β-cristobalite SiO2 [I-42d, No. 122], (110)-oriented surface, 12.5 Å thick film; PBE+D4; surface formation energy: 2.08 J m-2; vs measured: SiO2 (amorphous, fused silica): mean surface energy = 0.3 J/m² (approximate, solid-vapour)
Al6NbTa [C2/m, No. 12], (010)-oriented surface, 9.6 Å thick film; DFT-PBE; E_vac − EF: 4.36 eV
ThTe2I2 [C2/m], sheet, 3 layers; r²SCAN+D3(BJ); E_vac − E_CBM: 4.37 eV
TiHfN [Cmmm, No. 65]; DFT-PBEsol; bulk modulus B0: 211 GPa
Al4InBN6 [Cm, No. 8]; HSE06@PBE; calculated electronic band gap: 3.78 eV
CoTiSi [Pnma, No. 62], (001)-oriented surface, 13.8 Å thick film; DFT-r2SCAN (remark: doubtful: it includes the strain energy of another functional's geometry); surface formation energy: 2.91 J m-2
In4NAs3 [R3m], (11-20) surface, 10.2 Å film; DFT (LDA); surface formation energy: 0.41 J m-2
Cr2SrBaO6 [Fm-3m, No. 225], vanadium substituting for Cr, on 1 of 8 sublattice sites; DFT-PBEsol; unit-cell parameter a: 7.691 Å; ⟨dNN⟩ (dopant site, 6-fold coordination): 1.900 Å; change in cell volume per atom: 0.417 %
WC-type NbN, (11-20)-oriented surface, 4.4 Å thick film; PW91 (remark: doubtful: it includes the strain energy of another functional's geometry); surface formation energy: 3.05 J m-2
CdYRbAs2 [Cmc21, No. 36], (010)-oriented surface, 7.5 Å thick film; DFT-PBEsol; E_vac − E_CBM: 2.94 eV
AlGaInSb2As [Pm, No. 6]; DFT-r2SCAN; unit-cell parameter a: 7.526 Å; b: 4.330 Å; length of lattice vector c: 10.63 Å
HfLa2BaO6 [P21/c, No. 14], (001)-oriented surface, 4.4 Å thick film; WC; E_vac − E_CBM: 0.84 eV
Zn3CdO4 [Cm, No. 8], (010)-oriented surface, 8.3 Å thick film; DFT-PBE (remark: doubtful: it includes the strain energy of another functional's geometry); surface formation energy: 0.95 J m-2
SnPb2SeTe2 [P-3m1, No. 164], (10-10)-oriented surface, 15.7 Å thick film; DFT-HSE06; E_vac − E_CBM: 3.83 eV
Zr3TiPd4Sn4 [P-43m]; DFT-r2SCAN; volumetric mass density: 8.044 g/cm3; average distance from each atom to its closest neighbor: 2.722 Å; unit-cell parameter a: 6.319 Å; average nearest-neighbor distance around Ti (CN = 4): 2.693 Å; average nearest-neighbor distance around Zr (CN = 4): 2.751 Å
LuAg2B6 [Cmmm, No. 65]; DFT-PBEsol; ΔEf: 0.07 eV atom⁻¹
CdI2-type PtSe2, 2D form, 3L; DFT-PBEsol (remark: doubtful); electronic DOS in a window of about ±0.2 eV centered on the Fermi energy: 0.178 states/eV per atom
GeSi2N4 [P21/m], (010) surface, 7.5 Å film; DFT-PBE; E_vac − E_CBM: 4.87 eV
Sc2InN3 [C2/m], Pb substituting for In, 25% Pb; DFT-PBEsol (remark: doubtful: the moment doesn't fit the electron count, so bands are partly filled on this k-mesh); total magnetization of the cell: 0.854 Bohr magnetons; largest atomic spin magnetic moment: 0.195 Bohr magnetons
CrW2NbP2 [P4mm, No. 99], neutral Cr on the P site (next to 1 Nb, 8 P and 5 W), vs. pure elements, 24 atoms/cell; MACE-MPA-0 (machine-learned potential); E_f: 1.79 eV
In3NPAs [P3m1, No. 156], neutral N on the P site (site 2 of 2), vs. pure elements, 36 atoms/cell; MACE-MPA-0 (machine-learned potential); E_f: 0.90 eV
TiZrO4 [P2/c, No. 13], (001)-oriented surface, 5.2 Å thick film; HSEsol; E_vac − E_CBM: 2.69 eV
Co2P [Pnma], (010) surface, 6.9 Å film; DFT-PBEsol; surface formation energy: 2.45 J m-2
LiZnP [F-43m], neutral P-on-Zn antisite, 24-atom cell; PW91; calculated energy gap between occupied and unoccupied states: 0.000 eV